First-principles data

Task: estimate the rev-vdW-DF2 result for Zr(CH3) adsorbed on Si-terminated ZrSi2(021) (axes c < a < b).
Answer: shortest bond from adsorbate Zr to surface Si 2.66 Å, shortest bond from adsorbate Zr to surface Zr 3.13 Å, Zr-C bond length within the adsorbate 2.22 Å and longest C-H bond length within the adsorbate 1.11 Å

Q: What does PBEsol (partly with r²SCAN force constants) + T-matrix and Boltzmann transport give for the point defect H$_{i}$ in monoclinic Ga$_2$O$_3$ (N$_{defect}$ = 1e20 cm^-3, charge state +1, free-carrier scattering omitted) (remark: the same calculation in r2SCAN missed its lab check on dopants that give free carriers; the defect's scattering is probably a little low; rough, as an atom is too loosely held to be harmonic)?
A: The mean phonon-defect scattering rate from the force-constant change alone (1.5 THz) is 1.4 ns⁻¹, the mean phonon-defect scattering rate from the force-constant change alone (2 THz) is 41 ns⁻¹, the mean phonon-defect scattering rate from the force-constant change alone (3 THz) is 21 ns⁻¹, the mean phonon-defect scattering rate from the force-constant change alone (4 THz) is 35 ns⁻¹ and the mean phonon-defect scattering rate from the force-constant change alone (6 THz) is 55 ns⁻¹.

Task: estimate the harmonic transition-state theory on r²SCAN+rVV10//rev-vdW-DF2 result for the CHCHCHCHC + O → CCHCHCHC + OH reaction with all species adsorbed on Rh(111) (remark: the same calculation in rev-vdW-DF2 missed its lab check on barriers; the slab's lower magnetic state isn't used).
Answer: log10 of the forward rate constant in s⁻¹ (200 °C, per site at unit coverages) -0.2, log10 of the forward rate constant in s⁻¹ (300 °C, per site at unit coverages) 2.3, log10 of the forward rate constant in s⁻¹ (400 °C, per site at unit coverages) 4.0 and log10 of the backward rate constant in s⁻¹ (300 °C, per site at unit coverages) 1.0

Task: estimate the PBEsol on rescaled r²SCAN geometries result for the Ru_Cu-H_i pair in cubic Cu in Fm-3m, cubic (108 atoms in the defect-free supercell) (remark: not checked against measurements).
Answer: binding energy (of the most stable configuration found, positive if they attract) 0.294 eV

Task: estimate the r²SCAN+rVV10 result for polar o-HfO$_2$ co-doped on the cation sublattice with La (12.5%) and W (6.25%) (relaxed lattice parameters and positions (zero stress), one Hf$_{26}$La$_4$W$_2$O$_{64}$ SQS, no configurational averaging) (remark: not checked against measurements).
Answer: mean optical permittivity 4.81

Task: estimate the r2SCAN meta-GGA result for an In atom (bonded to 5 O and 1 H; to 6 O without the defect; 2.33 Å from the defect) at an O vacancy holding one H (charge -1; as H on metal; the missing O was bonded to 3 In and 1 Zn; nearest metals Zn at 1.6 Å, In at 1.9 Å, In at 2.4 Å, In at 2.4 Å and Ga at 3.5 Å) in InGaZnO$_4$ with an amorphous structure (remark: not checked against measurements; a learned potential made the glass; metals trap two of the electrons, and in HSE06 such forms are almost never as stable as charge +1; without the cell's charged background, about 0.2 eV higher per unit of positive charge; with the core hole its sign may differ).
Answer: initial-state In 1s binding-energy shift (relative to its element's mean in the defect-free film) 0.01 eV and initial-state In 1s binding-energy shift (relative to the same atom without the defect) 0.16 eV

Task: estimate the HSE06-D3(BJ)//r²SCAN+rVV10 result for the reaction BH* → B* + H* (decomposition of an adsorbed fragment; the group's H moves to a surface Ge atom that is bonded to its site) bridging neighbouring atoms of two dimers in one row (Ge and Ge) on otherwise clean Ge(001)-2×1 (2.56 nm² cell) (remark: r2SCAN+rVV10 missed its lab check on barriers; a higher saddle may lie on the way; other bonds change too; the surface rearranged as it relaxed).
Answer: activation barrier 2.07 eV and reverse barrier 1.14 eV

Task: estimate the optB88-vdW//r²SCAN+rVV10 result for the reaction MoCl5 → MoCl4* + Cl* at a full inhibitor layer of (dimethylamino)trimethylsilane (bound by SiMe3(NMe2) → SiC5H14N* + ½ H2; 1.9 per nm²), less one molecule per cell, on clean Ru(0001) (slab cell with a surface area of 1.57 nm²) (remark: not checked against measurements; its electronic state is in doubt; other bonds change too).
Answer: reaction energy (from the separated reactants to the adsorbed products) -5.62 eV

Task: estimate the r²SCAN+rVV10 result for one Ne atom in amorphous SiN:H network in which H makes up 20% of the atoms (Si$_{44}$N$_{62}$H$_{26}$ cell) (site of lowest insertion energy in one supercell, nearest atom of the unperturbed glass 2.27 Å from its center, tightest contact Ne–H 2.31 Å) (remark: not checked against measurements; the glass is a bond-switching model).
Answer: solution energy (from the free gas, negative if bound) -0.07 eV and zero-point correction to the solution energy 0.02 eV

Task: estimate the rev-vdW-DF2//r²SCAN+rVV10 result for the reaction [C6H5N]H* + Ta(NMe2)5 → [C6H5N]Ta(NMe2)4* + HNMe2 (Ta(NMe2)5 = pentakis(dimethylamido)tantalum) at a full inhibitor layer of aniline (bound by aniline → C6H6N* + ½ H2; 2.0 per nm²) on clean W(110) (slab cell with a surface area of 1.48 nm²) (remark: not checked against measurements; an unconfirmed saddle).
Answer: transition-state energy (relative to the separated reactants) -0.13 eV and activation barrier (from the adsorbed state) 0.83 eV

Q: What does RPBE//rev-vdW-DF2 give for CH$_2$NH$_2$ adspecies on the Al termination of Al$_3$Ti(110) (remark: the same calculation in rev-vdW-DF2 missed its lab check)?
A: The formation energy (against CH4(g), NH3(g) and H2(g)) is 1.15 eV.

Task: estimate the RPBE result for a single Mo adatom on Co(0001) (unreacted with the surface) (remark: the same calculation in r2SCAN+rVV10 missed its lab check).
Answer: binding energy against the free atom (positive if bound) 3.41 eV

Task: estimate the r²SCAN+rVV10 result for wurtzite-type AlN with calcium substituted on 8.33% and vanadium on 4.17% of the cation sites (relaxed lattice parameters and positions (zero stress), one Al$_{42}$Ca$_4$V$_2$N$_{48}$ SQS, no configurational averaging).
Answer: mean Born effective charge of N (perpendicular to c) -2.57 e and mean Born effective charge of N (along c) -2.73 e

Q: What does TASK give for O vacancy with added H near the amorphous SiO$_2$/amorphous InGaZnO$_4$ interface (model 2) (1.7 Å into the a-SiO$_2$ from interface 1) (remark: one site in one model; a metastable level in HSE06; the passivant doesn't stay bonded at the defect; includes a wider rearrangement of the stack; an unsure charge correction; the same calculation in HSE06 missed its lab check)?
A: The transition level above valence band of amorphous InGaZnO4 (+3/+2) is 2.35 eV.

Task: estimate the transition-state theory on HSE06-D3(BJ)//r²SCAN+rVV10 result for the reaction PH3(g) → PH2* + H* (dissociative adsorption) at the two atoms of one dimer (bare Si and bare Si) on clean Si0.75Ge0.25(001)-2×1 (2.41 nm² cell) (remark: r2SCAN+rVV10 missed its lab check on barriers; one random arrangement of the alloy).
Answer: log10 of the rate of crossing the barrier in s⁻¹ (from the gas at 1 Torr, per free site, 1000 °C) 4.5, log10 of the rate constant of crossing the barrier in s⁻¹ (from the adsorbed state, 400 °C) 6.0, log10 of the rate constant of crossing the barrier in s⁻¹ (from the adsorbed state, 600 °C) 7.5, log10 of the rate constant of crossing the barrier in s⁻¹ (from the adsorbed state, 800 °C) 8.5 and log10 of the rate constant of crossing the barrier in s⁻¹ (from the adsorbed state, 1000 °C) 9.1

Q: What does HISS give for a single N-for-O substitution in an amorphous oxide with cation composition In:Ga:Zn = 1:4:1 (at the oxygen position bound to gallium at 1.85, 1.90 and 2.13 Å and to zinc at 2.20 Å before defect formation) (remark: a learned potential made the glass; not checked against measurements, and a related check on crystals missed; one site in one model)?
A: The reaction energy of filling the O vacancy (negative if favourable) (from ½N2, charge 0 when empty and -1 when filled, Fermi level at the conduction band minimum) is -0.92 eV and the reaction energy of filling the O vacancy (negative if favourable) (from ½N2, charge +2 when empty and -1 when filled, Fermi level at the conduction band minimum) is -1.82 eV.

Q: What does rev-vdW-DF2//r²SCAN+rVV10 give for the reaction APTES → C9H22NO3Si* + H* (by N-H scission; APTES = (3-aminopropyl)triethoxysilane) on OH-terminated amorphous HfO$_2$ (6.7 OH nm⁻²) (slab cell with a surface area of 1.19 nm²) (remark: r2SCAN+rVV10 missed its lab check on barriers; a higher saddle may lie on the way; an unconfirmed saddle; one patch of a glass that a learned potential made)?
A: The activation barrier (from the adsorbed state) is 1.19 eV and the transition-state energy (relative to the separated reactants) is -0.60 eV.

Task: estimate the PBEsol ΔSCF on r²SCAN+rVV10 geometries result for an N atom (in C12H33HfN4; bonded to 2 C and Hf; accepting an H bond from O; one of 3 alike) of reacted Hf(NEtMe)4 (turned into C12H33HfN4 (with H from the slab, on O)) on silicon (100) surface (2×1) whose dimers each carry one hydrogen atom and one OH group, with all the groups on the same side of the row (adsorption density 0.42 nm⁻²) (remark: its lab check passed, but had no case like this; other products may be lower).
Answer: core-level N 1s binding energy (from the vacuum level of the adsorbate-free surface, calibrated to one measured line) 402.22 eV

Q: What does B3LYP-D4/C-PCM with no outer waters give for [Pb(C$_2$H$_3$O$_2$)(H$_2$O)$_3$]+ in aqueous media (roughly square pyramidal, singlet, ligand bound by 2 carboxyl O; ligand, in any protonation state: acetate)?
A: The highest harmonic wavenumber is 3831 cm-1.

Task: estimate the transition-state theory on ωB97M-V//r²SCAN+rVV10 result for bis(cyclopentadienyl)ruthenium adsorbed on a full inhibitor layer of (dimethylamino)trimethylsilane (bound by SiMe3(NMe2) + H* → SiC3H9* + C2H7N; 0.7 per nm²) on SiOCH, modeled as methylated amorphous SiO$_2$ with 2.8 Si-CH$_3$ and 1.4 OH per nm² (slab cell with a surface area of 1.45 nm²) (remark: not checked against measurements; one patch of a glass that a learned potential made; the slab may have a lower form; with estimated vibrations).
Answer: Arrhenius activation energy of molecular desorption (250 °C) 0.58 eV, log10 of the rate constant of molecular desorption in s⁻¹ (150 °C) 9.4, log10 of the rate constant of molecular desorption in s⁻¹ (250 °C) 10.8 and log10 of the rate constant of molecular desorption in s⁻¹ (350 °C) 11.6

Task: estimate the one-shot HSE06 on r²SCAN+rVV10 orbitals and geometries result for an unsupported (100) nanosheet comprising 6 cationic layers of orthorhombic Pca21-ZrO$_2$ (polar c axis, 1 O adsorbed as peroxide per 26 Å² cell on each surface) (remark: not checked against measurements; it may have no barrier to the lower form; only metastable; the k-mesh can miss a band edge).
Answer: ionisation energy (mean of both faces) 8.19 eV, electron affinity (mean of both faces) 2.78 eV and calculated band gap (counting any surface states) 5.41 eV

Q: What does harmonic transition-state theory on optB88-vdW//rev-vdW-DF2 give for the surface reaction Ta(NH$_2$)Cl$_2$(ads) + H(ads) → Ta(NH$_2$)Cl(ads) + HCl(ads) on N-terminated ε-TaN(10-11) (remark: the same calculation in rev-vdW-DF2 missed its lab check on barriers; a much lower path may exist; the saddle is mainly another motion than the bond's breaking; a reactant or product has no intact minimum)?
A: The log10 of the forward rate constant in s⁻¹ (200 °C, per site at unit coverages) is -19.0, the log10 of the forward rate constant in s⁻¹ (300 °C, per site at unit coverages) is -13.1 and the log10 of the forward rate constant in s⁻¹ (400 °C, per site at unit coverages) is -9.0.

Q: What does r²SCAN with HSE06 band edges give for the point defect Si$_{Hf}$ in monoclinic HfZrO$_4$ in P2$_1$, monoclinic (chemically ordered alloy) (remark: a charge may not be stable; the host's gap may be too narrow; the carriers probably lie mostly on the host's atoms)?
A: The transition level above valence band (0/-1) is 4.77 eV and the transition level below conduction band (0/-1) is 0.94 eV.

Q: What does DFT-LDA give for layered hexagonal AlN kept flat, O substituting on 6.25% of the anion sites, with vacancies on 2.08% of the cation sites compensating (Al$_{47}$N$_{45}$O$_3$ cell at its equilibrium lattice parameters) (remark: not checked against measurements)?
A: The lattice constant a is 3.276 Å and the lattice constant c is 4.090 Å.